DFT results

- Sr$_2$MnCl$_6$ (P2$_1$/c, #14): hybrid DFT (HSE06) computed E$_g$ (direct) 5.25 eV
- CmSF (P4/nmm, #129): hybrid DFT (HSE06) computed E$_g$ (direct) 2.30 eV, computed E$_g$^SOC 2.20 eV